Calculated properties

formula	system	method	remark	initial-state contribution to the O 1s binding energy shift from the average over O atoms in the defect-free film [eV]	O 1s binding energy shift in the initial-state approximation, relative to the same atom without the defect [eV]
amorphous InGaZnO4 of low density (5.24 g/cm³)	O atom (bonded to 1 In and 2 Zn; 2.98 Å from the defect) at interstitial H (charge -1; as H on metal; nearest metals Zn at 1.6 Å, Zn at 2.6 Å, Ga at 2.7 Å, Zn at 3.1 Å and In at 3.1 Å)	r²SCAN	not checked against measurements; a learned potential made the glass; usually not the lowest form at this charge; without the cell's charged background, about 0.2 eV higher per unit of positive charge; with the core hole its sign may differ	-0.96	-0.21